DFT results

crystal; case; theory; remark; smallest-magnitude principal value of the ¹⁸¹Ta hyperfine coupling tensor [MHz]; principal ¹⁸¹Ta HFCC (second largest in magnitude) [MHz]; ¹⁸¹Ta A-tensor principal component with the largest absolute value [MHz]
cassiterite (stannic oxide); Ta(Sn)–Ga(Sn) center, charge +1, spin 1/2, about Cs symmetry, nucleus: Ta with 6 O at 1.90 to 2.06 Å, part of the defect, 4.83 Å from the atom with the most spin; HSE06; "transition-metal guests' couplings missed their lab check; the PAW potential made test molecules' isotropic parts too large; the isotropic part lacks core polarization; in a test radical the isotropic part was over 25% off the all-electron value"; -0.18; -0.38; -0.45